Computed values

Q: What does TM give for MgCd in P4/mmm (remark: doubtful)?
A: The ⟨v_F⟩ is 12.01 10⁵ m/s.